Simulation summary

1. TiO2:In,Sb (rutile, 1 In_Ti + 1 Sb_Ti in 8 f.u.), lowest-energy configuration found, relaxed to zero stress, space group Cm, parent rutile axes with a ≤ b: PBEsol on r²SCAN+rVV10 geometries (remark: not checked against measurements) mean In Born charge Z* parallel to a 3.80 e, mean indium dynamical effective charge along the b axis 3.80 e, average Born effective charge of In along the c axis 3.91 e, mean O Born charge Z* parallel to a -2.75 e, mean oxygen dynamical effective charge along the b axis -2.75 e, average Born effective charge of O along the c axis -3.24 e